First-principles data

With DFT-PBEsol, we obtain for Sc4TiMnPt6 (P-3m1) (on the lattice of Sc4TiMnNi6) a calculated band-gap energy of 0.0 eV.
With hybrid DFT (HSE06), we obtain for TlLiKAs (R3m, rhombohedral) a calculated band-gap energy of 1.0 eV.
With DSH, we obtain for TaLi7O6 (R3, rhombohedral) (+1.5% shear deformation between [0001] and [11-20]) a calculated band-gap energy of 7.8 eV.
Calculations on InCu2BSe4 (Fmm2, orthorhombic) with r2SCAN0 yield a calculated band-gap energy of 1.7 eV.
Calculations on ordered AlSe0.2S0.8 (Immm, orthorhombic) (lattice parameters set to Sc5SeS4 values) with DFT (r2SCAN) yield a calculated band-gap energy of 0.0 eV.
Calculations on HfNi (P31m, trigonal) with hybrid DFT (HSE06) yield a calculated band-gap energy of 0.0 eV.
Calculations on Mg3Zn2S2Te3 (Imm2) with hybrid DFT (HSE06) yield a calculated band-gap energy of 2.4 eV.
With DFT (r2SCAN), we obtain for ScLu2TaO7 (Cmcm) a calculated band-gap energy of 3.4 eV.
With r2SCAN0, we obtain for ScBaGeF (P4/nmm, tetragonal) a calculated band-gap energy of 2.2 eV.
Calculations on Ag3Co2Sc3 (P-62m, hexagonal) with DFT (LDA) yield a calculated band-gap energy of 0.0 eV.
With hybrid DFT (HSE06), we obtain for PbHgSSe (P2/m, monoclinic) (under 1.5 GPa pressure) a calculated band-gap energy of 0.0 eV.
Calculations on CoCuLuP2 (I-4m2, tetragonal) with PBEsol+SOC yield a calculated band-gap energy of 0.0 eV.
With DD-r2SCANH, we obtain for Sc6AsN5 (P31m, trigonal) (+1% isotropic strain within the (0001) plane) a calculated band-gap energy of 3.0 eV.
With HSEsol, we obtain for L10 CuAu (P4/mmm, tetragonal) (-0.8% [110] uniaxial strain) a calculated band-gap energy of 0.0 eV.
With HLE17, we obtain for C28H22O2S4 (P21/c, monoclinic) (under 1 GPa pressure) a calculated band-gap energy of 1.2 eV.
With BLYP, we obtain for MgHg4S2Se3 (R3m) (-2.25% biaxial strain in the (0001) plane) a calculated band-gap energy of 0.0 eV.
With r2SCAN+D3(BJ), we obtain for C10H34N4Na2O22P4 (P-1) a calculated band-gap energy of 4.7 eV.
With DFT (LDA), we obtain for indium β-alumina (Al11InO17) a calculated band-gap energy of 3.8 eV.
With optPBE-vdW, we obtain for AgPd3AuNi (P-6m2, hexagonal) a calculated band-gap energy of 0.0 eV.
Calculations on ordered Ga0.625Al0.375As (Cm, monoclinic) (under 2 GPa pressure) with DFT-PBEsol yield a calculated band-gap energy of 0.9 eV.
Calculations on Pb3Mg2S3Se2 (Imm2, orthorhombic) (under 2 GPa pressure) with hybrid DFT (HSE06) yield a calculated band-gap energy of 1.0 eV.
With optB88-vdW, we obtain for AlIn5As4Sb2 (P3m1, trigonal) a calculated band-gap energy of 0.0 eV.
With optB88-vdW, we obtain for AuGe4 (Ccce, orthorhombic) (+2.4% equibiaxial strain in (010), other strain components zero) a calculated band-gap energy of 0.0 eV.
With PBEsol+SOC, we obtain for RbIrPO6 (P312) a calculated band-gap energy of 0.0 eV.
With DFT-PBEsol, we obtain for AgGaS2 (silver gallium disulfide) (R-3m, rhombohedral) a calculated band-gap energy of 0.0 eV. Experiment gives AgGaS2 (chalcopyrite, I-42d) a band gap of 2.7 eV (298 K).
With mBEEF, we obtain for Cr2OSeBr2 (Pmmn, orthorhombic) (under 1 GPa pressure) a calculated band-gap energy of 0.5 eV.
With DFT (LDA), we obtain for HgWO4 (I41/a) a calculated band-gap energy of 1.8 eV.
Calculations on Si2H6Cl5SeTa (Cmc21, orthorhombic) with HSE06+D3 yield a calculated band-gap energy of 3.7 eV.
With GLLB-SC, we obtain for Hf4ZrTiN4O6 (Cm) (at 4 GPa) a calculated band-gap energy of 3.9 eV.
Calculations on SrCdYTaO6 (F-43m) (on the lattice of SrMgYTaO6) with hybrid DFT (HSE06) yield a calculated band-gap energy of 3.1 eV.
Calculations on Pt2HfS2Se4 (P3m1, trigonal) with DFT (LDA) yield a calculated band-gap energy of 0.3 eV.
Calculations on CuAgCs2Te2 (P-6m2, hexagonal) with hybrid DFT (HSE06) yield a calculated band-gap energy of 1.3 eV.